DFT results

compound & space group & functional & result \\
\hline
MgZnCdSnSe4 & I-4, no. 82 & LDA & computed band gap Eg 1.14 eV \\
Fe3Co4Ge & P4/mmm, no. 123 & r2SCAN & min. optical phonon freq. at Γ (imag. as negative) 159.7 cm-1 \\